{"compound": "Al2Co3W", "space_group": "P4/mmm", "system": "-0.75% biaxial strain in the (001) plane", "method": "DFT-PBEsol", "remark": "without LO-TO splitting", "maximum zone-center phonon frequency (no LO-TO splitting) [cm^-1]": 393}
{"compound": "ThCa2Te4", "space_group": "Cmmm", "method": "DFT-r2SCAN", "reciprocal of the direction-averaged inverse hole effective mass [m_e]": 1.028}
{"compound": "ordered BaSe0.5Te0.5", "space_group": "P4/mmm", "method": "DFT-r2SCAN", "remark": "without LO-TO splitting", "maximum zone-center phonon frequency (no LO-TO splitting) [cm^-1]": 120}
{"compound": "AgCu2AsO4", "space_group": "I-42m", "method": "DFT-PBEsol", "computed band gap [eV]": 0.00}
{"compound": "Zr2N", "space_group": "I41/amd", "method": "DFT-r2SCAN", "computed band gap [eV]": 0.00}
{"compound": "La2YMgO", "space_group": "P4/mmm", "method": "HSEsol", "average DOS within approximately ±0.2 eV of the Fermi level [states/eV per atom]": 0.723}
{"compound": "PtRh", "space_group": "Pm-3m", "method": "r2SCAN+SOC", "average DOS within approximately ±0.2 eV of the Fermi level [states/eV per atom]": 1.551}
{"compound": "Ti5Rh4Ru", "space_group": "P4/mmm", "method": "DFT-PBEsol", "cell volume per atom [Å³/atom]": 14.4}